Computed values

1. Al5P2As3 in I-4m2, (100) surface, 5.9 Å film: r2SCAN theoretical minimum vertical band gap 0.778 eV
2. Pb4TeSSe2 in I4/mmm: PBEsol volume per atom 29.0 A^3/atom